Calculated properties

| crystal | space group | case | theory | bulk modulus B [GPa] | measured |
|---|---|---|---|---|---|
| TaNbGe | P3m1 | - | PBEsol | 169 | - |
| CdPbSe2 | R-3m, #166 | - | PET-OMat-S (machine-learned potential) | 53 | - |
| Cd2SeS | Cm, #8 | - | PBEsol | 56 | - |
| NaLiSe | F-43m | - | PET-OMAD-S (machine-learned potential) | 30 | - |
| delafossite silver indium oxide | - | (0001) in-plane biaxial strain of -0.5% | PBEsol | 128 | - |
| C15 BiAu2 | - | external pressure of 4 GPa | PET-OMAD-S (machine-learned potential) | 142 | - |
| CdCSe3 | R-3c, #167 | - | SevenNet-0+D3(BJ) (machine-learned potential) | 47 | - |
| NiRhAl2 | P4/mmm | - | PBEsol | 191 | - |
| MgCaGe | F-43m, #216 | - | PBEsol | 44 | - |
| RbKTe | F-43m | - | PBEsol | 13 | - |
| AgMg | R-3m, #166 | - | PET-OMAD-S (machine-learned potential) | 67 | AgMg (Pm-3m): bulk modulus 66 GPa |
| ZnHgS2 | P-4m2 | - | PBEsol | 69 | - |